Computed values

- ordered Cd0.5Zn0.5SnO3 [R3]: GGA-PBE formation energy from the elements -1.46 eV per atom
- ordered Sn0.5Si0.5O2 [P21]: GGA-PBE (remark: doubtful: it includes the strain energy of another functional's geometry) formation energy from the elements -2.04 eV per atom
- Ge3 La1 V1 [P63/mmc]: GGA-PBE formation energy from the elements -0.57 eV per atom
- ordered SnS0.5Se1.5, 2D slab: SCAN (remark: doubtful: it includes the strain energy of another functional's geometry) formation energy from the elements -0.36 eV per atom